Simulation summary

unimolecular decomposition GeOI⁻ → I⁻ + GeO in vacuum / ωB97M-V//ωB97X-D3(BJ) (remark: not checked against measurements) / dissociation energy D_0 0.87 eV